First-principles data

Task: estimate the LAK on r²SCAN geometries result for ZnSe (F-43m) with Cl on 6.25% of the Se sites (1.4×10²¹ cm⁻³) (periodic array of neutral dopants, at the undoped r2SCAN lattice, no spin-orbit coupling) (remark: not checked against measurements; the sampled k-points may miss some valleys).
Answer: E_F − E_C 1.214 eV

Q: What does HSE06 on r²SCAN geometries give for InGaZnO4 (R3m) with V on 11.1% of the Zn sites (1.4×10²¹ cm⁻³) (crystal with Ga and Zn in separate layers, periodic array of neutral dopants, at the undoped r2SCAN lattice, no spin-orbit coupling) (remark: not checked against measurements)?
A: The E_F − E_C is 1.338 eV.